Computed values

At the HSE06 on r2SCAN geometries level, an O atom (bonded to 1 In and 2 Ga at 1.92 to 2.20 Å) in amorphous mixed oxide of indium, gallium and zinc in the atomic proportions 1:4:1 (defect-free, quenched sample 4) (remark: such values missed their lab check; a learned potential made the glass) shows a NQCC C_Q for ¹⁷O of 3.42 MHz.
At the HSE06 on r2SCAN geometries level, an O atom (neighbours Ga at 1.78 Å (which has 5 O), Ga at 1.78 Å (4 O); 3.88 Å from the defect) at an O vacancy (charge 0; the missing O was bonded to 2 In and 2 Ga; nearest metals Ga at 1.0 Å, Ga at 2.2 Å, In at 2.2 Å, In at 2.8 Å and Ga at 3.2 Å) in amorphous In-Ga oxide (In:Ga = 1:5) (remark: such values missed their lab check; a learned potential made the glass) shows a NQCC C_Q for ¹⁷O of -5.65 MHz and an EFG tensor asymmetry of 0.75.
At the LAK on r2SCAN geometries level, an O atom (bonded to 2 In and 1 Zn; to 3 In and 1 Zn without the defect; 1.34 Å from the defect) at interstitial H (charge +1; as a hydroxyl; nearest metals Zn at 2.4 Å, Zn at 2.5 Å, In at 2.6 Å, In at 2.7 Å and In at 2.7 Å) in In-Zn-O in the amorphous phase (In:Zn at. ratio 1:3) (remark: such values missed their lab check; a learned potential made the glass) shows a NQCC C_Q for ¹⁷O of 3.09 MHz.
At the r2SCAN level, an O atom (bonded to 2 In and 2 Zn; to 3 In and 2 Zn without the defect; 2.28 Å from the defect) at an O vacancy (charge +2; the missing O was bonded to 1 In, 1 Ga and 1 Zn; nearest metals Ga at 2.1 Å, Zn at 2.1 Å, In at 2.2 Å, Ga at 3.1 Å and Ga at 3.3 Å) in amorphous mixed oxide of indium, gallium and zinc in the atomic proportions 3:2:1 (remark: such values missed their lab check; a learned potential made the glass) shows a NQCC C_Q for ¹⁷O of 1.92 MHz and an EFG tensor asymmetry of 0.84.
At the r2SCAN level, an O atom (bonded to 1 Ga and 2 Zn; 3.98 Å from the defect) at an O vacancy with one H 2.1 Å away (charge +1; as H on metal; the missing O was bonded to 3 Ga; the metals nearest to the vacant site are Ga at 1.9 Å, Ga at 2.2 Å, Ga at 2.4 Å, Zn at 2.6 Å and Zn at 2.7 Å) in Ga-Zn-O in the amorphous phase (Ga:Zn at. ratio 1:2) (remark: such values missed their lab check; a learned potential made the glass) shows a NQCC C_Q for ¹⁷O of 5.09 MHz and an EFG tensor asymmetry of 0.46.
According to HSE06 on r2SCAN geometries, an O atom (bonded to 1 In, 1 Ga and 2 Zn; 2.95 Å from the defect) at an O vacancy holding one H (charge +1; as H on metal; the missing O was bonded to 1 In, 1 Ga and 2 Zn; nearest metals Ga at 1.8 Å, Zn at 2.0 Å, In at 2.5 Å, Zn at 2.6 Å and Ga at 3.2 Å) in amorphous mixed oxide of indium, gallium and zinc in the atomic proportions 1:1:4 (remark: such values missed their lab check; a learned potential made the glass) has a NQCC C_Q for ¹⁷O of -2.63 MHz.
According to HSE06 on r2SCAN geometries, an O atom (bonded to 3 In and 1 Zn; 3.52 Å from the defect) at interstitial H (charge +1; as a hydroxyl; nearest metals Zn at 2.5 Å, In at 2.6 Å, In at 2.6 Å, In at 3.0 Å and Zn at 3.2 Å) in In-Zn-O in the amorphous phase (In:Zn at. ratio 5:1) (remark: such values missed their lab check; a learned potential made the glass) has a NQCC C_Q for ¹⁷O of -3.37 MHz.
At the r2SCAN level, an O atom (bonded to 3 Ga; 3.43 Å from the defect) at an O vacancy holding two H (charge +2; as one H on metal and a hydroxyl; the missing O was bonded to 3 Ga; nearest metals Ga at 1.9 Å, Ga at 2.3 Å, Ga at 2.5 Å, Ga at 2.7 Å and Ga at 2.9 Å) in a-Ga2O3 (remark: such values missed their lab check; a learned potential made the glass) shows a NQCC C_Q for ¹⁷O of 5.29 MHz and an EFG tensor asymmetry of 0.32.
According to r2SCAN, an O atom (bonded to 1 In and 3 Zn at 1.94 to 2.10 Å) (the lower in coupling of 2 such) in In-Zn-O in the amorphous phase (In:Zn at. ratio 1:2) (defect-free, quenched sample 4) (remark: such values missed their lab check; a learned potential made the glass) has a NQCC C_Q for ¹⁷O of -3.26 MHz and an EFG tensor asymmetry of 0.78.
At the LAK on r2SCAN geometries level, an O atom (bonded to 1 In and 2 Ga; 3.49 Å from the defect) at an O vacancy (charge 0; the missing O was bonded to 2 In and 2 Ga; nearest metals In at 1.8 Å, Ga at 2.1 Å, Ga at 2.1 Å, In at 2.6 Å and Ga at 3.3 Å) in amorphous In-Ga oxide (In:Ga = 1:2) (remark: such values missed their lab check; a learned potential made the glass) shows a NQCC C_Q for ¹⁷O of 4.30 MHz.
According to HSE06 on r2SCAN geometries, an O atom (bonded to 1 In and 2 Zn; 2.71 Å from the defect) at interstitial H (charge -1; as a hydroxyl; nearest metals Ga at 2.5 Å, In at 2.7 Å, In at 3.0 Å, Ga at 3.1 Å and Zn at 3.1 Å) in amorphous mixed oxide of indium, gallium and zinc in the atomic proportions 1:2:1 (remark: such values missed their lab check; a learned potential made the glass; it may ionize in a larger cell; metals trap two of the electrons, and in HSE06 such forms are almost never as stable as charge +1) has a NQCC C_Q for ¹⁷O of 5.58 MHz.
According to r2SCAN, an O atom (bonded to 3 In; 3.70 Å from the defect) at an O vacancy holding one H (charge +1; as H on metal; the missing O was bonded to 4 In; nearest metals In at 2.0 Å, In at 2.5 Å, In at 2.6 Å, In at 3.4 Å and In at 4.2 Å) in amorphous mixed oxide of indium, gallium and zinc in the atomic proportions 10:1:1 (remark: such values missed their lab check; a learned potential made the glass) has a NQCC C_Q for ¹⁷O of 3.35 MHz and an EFG tensor asymmetry of 0.18.
According to LAK on r2SCAN geometries, an O atom (neighbours In at 2.07 Å (which has 5 O), In at 2.13 Å (6 O), In at 2.15 Å (6 O), In at 2.54 Å (4 O); 3.6 Å from the defect) at an O vacancy holding one H (charge -1; as H on metal; the missing O was bonded to 1 In and 2 Ga; nearest metals Ga at 1.7 Å, In at 1.8 Å, Ga at 2.1 Å, Ga at 3.0 Å and Ga at 3.5 Å) in amorphous In-Ga-Zn oxide (In:Ga:Zn = 2:3:1) (remark: such values missed their lab check; a learned potential made the glass; the structure isn't a minimum in HSE06; metals trap two of the electrons, and in HSE06 such forms are almost never as stable as charge +1; includes a lasting rearrangement of the glass) has a NQCC C_Q for ¹⁷O of 2.11 MHz and an EFG tensor asymmetry of 0.30.
According to LAK on r2SCAN geometries, an O atom (bonded to 2 In and 2 Zn; 3.09 Å from the defect) at an O vacancy holding one H (charge -1; as H on metal; the missing O was bonded to 2 In and 1 Ga; nearest metals In at 2.0 Å, In at 2.1 Å, Ga at 2.1 Å, Zn at 2.7 Å and Zn at 3.2 Å) in amorphous mixed oxide of indium, gallium and zinc in the atomic proportions 2:1:1 (remark: such values missed their lab check; a learned potential made the glass; it may ionize in a larger cell; metals trap two of the electrons, and in HSE06 such forms are almost never as stable as charge +1; the sign means little, as η is near 1) has a NQCC C_Q for ¹⁷O of -1.06 MHz.
At the r2SCAN level, an O atom (bonded to 2 In and 1 Ga at 1.85 to 2.19 Å) in amorphous mixed oxide of indium, gallium and zinc in the atomic proportions 3:1:1 (defect-free, quenched sample 5) (remark: such values missed their lab check; a learned potential made the glass) shows a NQCC C_Q for ¹⁷O of 5.27 MHz and an EFG tensor asymmetry of 0.50.
At the LAK on r2SCAN geometries level, an O atom (bonded to 3 In; 3.33 Å from the defect) at an O vacancy (charge 0; the missing O was bonded to 2 In and 2 Ga; nearest metals In at 1.9 Å, Ga at 2.1 Å, Ga at 2.2 Å, In at 2.4 Å and Zn at 2.9 Å) in amorphous mixed oxide of indium, gallium and zinc in the atomic proportions 2:1:2 (remark: such values missed their lab check; a learned potential made the glass; it may ionize in a larger cell) shows a NQCC C_Q for ¹⁷O of 4.70 MHz.